Computed values

CdGa4Bi4Te (R3m, no. 160), under biaxial strain of +3% in the (11-20) plane, other dimensions fixed by r²SCAN -> frequency of the lowest Γ-point optical mode (negative values denote imaginary frequencies) 23.10 1/cm
GaBP2 (P3m1, no. 156), +1.5% (0001) biaxial strain by PBEsol -> frequency of the lowest Γ-point optical mode (negative values denote imaginary frequencies) 67.79 1/cm